DFT results

Within hybrid DFT (HSE06), the P–C complex (P$_{Si}$–C$_{i}$) in 4H-SiC (P6$_{3}$mc) (4H polytype, charge +1, spin 1, on the hexagonal site of Si, about Cs symmetry, nucleus: C with 1 C at 1.36 Å and 2 Si at 1.79 Å, part of the defect and with the most spin) is found to have a ¹³C hyperfine tensor eigenvalue with the smallest absolute value of -0.15 MHz, an A(¹³C) principal value (second largest in magnitude) of -15.1 MHz, a ¹³C hyperfine tensor eigenvalue with the largest absolute value of 75.3 MHz and a core polarisation term of the ¹³C isotropic HFCC of -40.3 MHz.

O on C's site next to a vacancy of C in C (Fd-3m) (charge -1, spin 3/2, about Cs symmetry, nucleus: C with 3 C at 1.49 to 1.50 Å, 4.23 Å from the atom with the most spin, mean of 3 alike) was studied in hybrid DFT (HSE06) (remark: the ground state is unsure), where its ¹³C hyperfine tensor eigenvalue with the smallest absolute value equals 72.8 MHz, its A(¹³C) principal value (second largest in magnitude) equals 73.1 MHz, its ¹³C hyperfine tensor eigenvalue with the largest absolute value equals 129 MHz and its core polarisation term of the ¹³C isotropic HFCC equals -20.6 MHz.